First-principles data

Crystal & Space group & Case & Method & Remark & Result \\
\hline
Cu$_{3}$VS$_{3}$Te & #160 & - & HSE06 & without LO-TO splitting & maximum zone-center phonon frequency (no LO-TO splitting) 457 cm⁻¹ \\
Zn$_{3}$BeN$_{2}$O & #123 & - & SevenNet-0 (machine-learned potential) & - & bulk modulus K 148 GPa \\
ScZrP$_{2}$ & #141 & - & r2SCAN & - & V/N 18.6 Å³/atom \\
Ta2NbRh & P4/mmm & - & r²SCAN-L & - & V/N 16.9 Å³/atom \\
Al$_{6}$PAs$_{5}$ & #156 & - & TASK & - & calculated minimum direct energy gap 3.197 eV \\
Sn$_{2}$Se & #194 & - & HSE06 & - & lowest zone-center optical phonon frequency (negative if imaginary) -51.04 cm⁻¹ \\
Au$_{2}$HgSiS$_{2}$Se$_{2}$ & #5 & on the lattice of Ag2HgSiS2Se2 & HSE06 & without LO-TO splitting & maximum zone-center phonon frequency (no LO-TO splitting) 481 cm⁻¹ \\
NaAgAl2S2Te2 & C2 & - & PET-OMAD-S (machine-learned potential) & - & bulk modulus K 36 GPa \\